| Compound | Space group | System | Method | Sodium binding energy (weakest-bound atom) [eV] | Voltage to remove the most loosely bound sodium atom [V] | Effective volume of the most weakly bound Na atom [Å^3] | Change in total magnetic moment of the cell on removing one Na atom [μB] |
|---|---|---|---|---|---|---|---|
| NaTaWB$_{6}$ | R3m, No. 160 | element: Na | r²SCAN | -0.02 | -0.02 | 5.3 | 0.00 |